First-principles data

We ran RPBE ΔSCF on r²SCAN+rVV10 geometries on a surface Ru atom (bonded to H and 9 Ru; level with the adsorbate-free surface's top heavy atom) beside intact adsorbed SiH2(NEt2)2 on bare Ru(0001) (coverage 0.63 per nm²) (remark: its lab check passed, but had no case like this; at best metastable, as a reacted form is lower) and found that its binding energy of the Ru 3d5/2 photoemission line (zero at the Fermi level, calibrated using one measured line) is 279.66 eV and its EB(Ru 3d5/2) − EB(substrate Ru 3d5/2) is -0.34 eV.